Simulation summary

| formula | space group | method | diffusion Monte Carlo correction to the cohesive energy [eV atom⁻¹] |
|---|---|---|---|
| X2-Sc2SiO5 | C2/c, monoclinic | diffusion Monte Carlo on cohesion (with LDA's fixed nodes, against r²SCAN) | -0.05 |